Computed values

According to ωB97M-V//ωB97X-D3(BJ), the gas-phase dissociation Nb(NMe2)5⁻ → Nb(NMe2)4⁻ + NMe2 (remark: not checked against measurements; a ground state's spin is unsure) has a fragmentation energy at 0 K of 2.87 eV. At the ωB97M-V//ωB97X-D3(BJ) level, gaseous SO2I2 (name: diiododioxosulfur) shows an I 5p contribution to the orbital from which the electron is removed in vertical ionisation of 99 % and a root-mean-square (RMS) radius of the orbital from which the electron is removed in vertical ionization of 2.4 Å.